Computed values

r2SCANh gives triclinic Ir<sub>7</sub>GaBi<sub>8</sub>O<sub>32</sub> (space group P1) a formation energy per atom of -1.00 eV/atom.
PBEsol gives HfNi4Pd (space group F-43m) a formation energy per atom of -0.47 eV/atom.
HSE06+D3 predicts that CsPrHgSe3 (space group Cmcm) has a formation energy per atom of -1.45 eV/atom.
r²SCAN predicts that cubic AlCo<sub>2</sub>Si (space group Fm-3m) has a formation energy per atom of -0.52 eV/atom.